{"formula": "CoFe2", "sg": "P-3m1, No. 164", "xc": "PBEsol+DMFT", "largest lasting moment of a d shell in the paramagnet [μB]": 1.926, "largest instantaneous moment of a d shell [μB]": 2.420}
{"formula": "rutile SnO2 (101) surface", "case": "10.7 Å thick", "xc": "DFT (PBEsol)", "surface energy [J/m²]": 1.57}
{"formula": "PtKO6I (11-20) surface", "sg": "P312, No. 149", "case": "10.4 Å thick", "xc": "r2SCAN+D3(BJ)-ATM", "surface energy [J/m²]": 1.20}
{"formula": "Sn4IrPd3La2", "sg": "C222, No. 21", "case": "zinc replacing palladium (Zn_Pd) (4-fold site), site fraction 1/9", "xc": "r2SCAN+rVV10", "remark": "doubtful: it includes the strain energy of another functional's geometry", "substitution energy [eV]": 0.93}
{"formula": "Mo3WSeS7", "sg": "Cm", "xc": "HISS+SOC", "remark": "doubtful: it includes the strain energy of another functional's geometry", "energy of mixing from Mo3WS8 and Mo3WSe8 in the Imm2 structure [meV/atom]": -0.482}
{"formula": "AlRhCa2 (11-20) surface", "sg": "R3m, No. 160", "case": "8.4 Å thick", "xc": "MVS", "remark": "doubtful", "density of states within about 0.2 eV of the Fermi level [states/eV per atom]": 0.614}
{"formula": "Ni2Co7Y3", "sg": "C2/m, No. 12", "case": "neutral nickel monovacancy (V_Ni), supercell of 36 atoms", "xc": "DFT (PBEsol)", "remark": "doubtful: it relaxed to a cell whose proportions differ from the given one's by over 8%", "density of states within about 0.4 eV of the Fermi level [states/eV per atom]": 1.225, "spin polarisation near the Fermi level [%]": -48.66, "net spin moment of the cell [μB]": 22.81, "largest spin moment on one atom [μB]": 1.282}
{"formula": "ScO2", "sg": "C2/m, No. 12", "case": "selenium replacing oxygen (Se_O) (next to 4 Sc), site fraction 1/16", "xc": "DFT (r2SCAN)", "substitution energy [eV]": 6.54}
{"formula": "PtZnCaGe2", "sg": "I-4m2, No. 119", "xc": "PET-OMat-S (machine-learned potential)", "bulk modulus [GPa]": 76}
{"formula": "Zn2Ag10Ba", "sg": "P-1, No. 2", "case": "neutral antisite zinc on the silver sublattice (Zn_Ag) (site 1 of 6), supercell of 26 atoms", "xc": "hybrid DFT (HSE06)", "density of states within about 0.4 eV of the Fermi level [states/eV per atom]": 0.281}
{"formula": "Ga2GeSe (110) surface", "sg": "I-42d, No. 122", "case": "8.1 Å thick", "xc": "hybrid DFT (HSE06)", "mean distance to the nearest neighbour [Å]": 2.458, "distance between the film's outermost nuclei [Å]": 7.069, "shortest distance between two atoms [Å]": 2.413}
{"formula": "Hf3TiP4", "sg": "P3m1", "case": "(11-20) surface, 5.4 Å film", "xc": "DFT (r2SCAN)", "surface energy [J/m²]": 1.82}
{"formula": "Sr4Mg2In6Al7Cd", "sg": "C2", "case": "close pair", "xc": "r2SCAN+rVV10", "density of states within about 0.4 eV of the Fermi level [states/eV per atom]": 0.256}
{"formula": "BiCu2Pd9", "sg": "P4/mmm, No. 123", "case": "platinum replacing palladium (Pt_Pd) (site 2 of 4), site fraction 1/18", "xc": "DFT (r2SCAN)", "substitution energy [eV]": -0.09}
{"formula": "Nb4Ni", "sg": "Fmmm", "case": "(010) surface, 8.6 Å film", "xc": "SOGGA", "work function [eV]": 4.26}
{"formula": "AgAu4Pt (010) surface", "sg": "Cmc2_1, No. 36", "case": "14.8 Å thick", "xc": "DFT (r2SCAN)", "mean distance to the nearest neighbour [Å]": 2.828, "distance between the film's outermost nuclei [Å]": 13.55, "shortest distance between two atoms [Å]": 2.783}
{"formula": "GaIr2Hf", "sg": "Fmmm, No. 69", "xc": "DFT (r2SCAN)", "density of states within about 0.4 eV of the Fermi level [states/eV per atom]": 0.211, "shear modulus (Hill average) [GPa]": 99.25, "Young's modulus (Hill average) [GPa]": 261.2, "Poisson's ratio (Hill average)": 0.316, "longitudinal speed of sound in a polycrystal [km/s]": 4.678, "transverse speed of sound in a polycrystal [km/s]": 2.426}
{"formula": "Ga3Ta4Hf4Si", "sg": "P2, No. 3", "xc": "PET-OMat-S (machine-learned potential)", "shear modulus (Hill average) [GPa]": 84.49, "Young's modulus (Hill average) [GPa]": 213.4, "highest zone-centre vibration of the computed cell [cm⁻¹]": 349.7, "energy of mixing from HfTaGa and HfTaSi in the Ima2 structure [meV/atom]": -3.455, "Poisson's ratio (Hill average)": 0.263, "longitudinal speed of sound in a polycrystal [km/s]": 4.529}
{"formula": "Zn3PdY3Ge2", "sg": "P31m, No. 157", "case": "neutral antisite zinc on the germanium sublattice (Zn_Ge), 54-atom supercell, elemental reference states", "xc": "hybrid DFT (HSE06)", "remark": "doubtful: it includes the strain energy of another functional's geometry", "formation energy [eV]": 1.55}
{"formula": "Zn3Pd2", "sg": "R-3m, No. 166", "case": "indium replacing zinc (In_Zn) (next to 6 Pd and 8 Zn), site fraction 1/21", "xc": "MS1", "remark": "doubtful: it includes the strain energy of another functional's geometry", "substitution energy [eV]": 0.18}
{"formula": "Fr3FeF6", "sg": "Fm-3m", "case": "(110) surface, 10.1 Å film", "xc": "DFT (r2SCAN)", "ionization potential [eV]": 5.53}
{"formula": "AgScFr2Cl6", "sg": "I4/mmm, No. 139", "case": "sulfur replacing chlorine (S_Cl), site fraction 1/18", "xc": "DFT (PBEsol)", "substitution energy [eV]": 2.79}
{"formula": "Zn3Cd4Te7", "sg": "R3m, No. 160", "case": "silver replacing cadmium (Ag_Cd) (site 1 of 4), site fraction 1/12", "xc": "DFT (r2SCAN)", "calculated widest gap near the Fermi level [eV]": 0.978, "calculated gap between filled and empty levels [eV]": 0.000}
{"formula": "SnSrO3", "sg": "Imma, No. 74", "case": "silver replacing tin (Ag_Sn), with 25% silver", "xc": "r2SCAN+rVV10", "net spin moment of the cell [μB]": 1, "largest spin moment on one atom [μB]": 0.376}